Computed values

1. CdMg3S2Te2 (space group Cmm2, no. 35): WC theoretical band gap 1.26 eV
2. Ga2LaSc (space group P4/mmm, no. 123), +1% uniaxial deformation along [001]: HISS theoretical band gap 0.00 eV
3. AgGeSiAs2P (space group P1): r2SCAN theoretical band gap 0.00 eV
4. Br6CaNa2Sn (space group R3, no. 146): HLE17 theoretical band gap 4.16 eV
5. AlCl4SeTa (space group C2, no. 5): PBEsol theoretical band gap 0.53 eV
6. MgS2SeZn2 (space group I-4m2, no. 119): PBEsol theoretical band gap 1.94 eV
7. BaIrLa (space group P3m1, no. 156): HSE06 theoretical band gap 0.00 eV
8. AlAu (space group P213, no. 198): HSE12s+SOC theoretical band gap 0.00 eV [measured: AlAu (phase not stated): band gap = 0 eV (metallic, no gap)]
9. HgS2Sn (space group P-3m1, no. 164): rSCAN theoretical band gap 0.30 eV
10. AuRb3SSe (space group R3c, no. 161): HSE06 theoretical band gap 3.07 eV
11. half-Heusler CuMgSb (space group F-43m, no. 216), using the MgRhSb cell parameters: mBEEF theoretical band gap 0.00 eV
12. FLiO3Te (space group C2/m, no. 12): r2SCAN theoretical band gap 2.93 eV
13. AuCu3Zn4 (space group P4/mmm, no. 123), sheared by +1.5% between the [100] and [001] axes: PBEsol theoretical band gap 0.00 eV
14. C2GeSi (space group P-4m2, no. 115), +1% equibiaxial strain in (001): LDA theoretical band gap 1.56 eV
15. Ca2KRbSb2 (space group P4mm, no. 99): r2SCAN theoretical band gap 1.92 eV
16. Ba2HfSe4 (space group I4/mmm, no. 139), +0.5% equibiaxial strain in (001): mBEEF theoretical band gap 0.91 eV